Calculated properties

CAM-B3LYP run on Mo2SSe2Te (space group P-6m2, No. 187) finished: calculated maximum gap around the Fermi energy = 2.481 eV, calculated E_LUMO − E_HOMO = 2.481 eV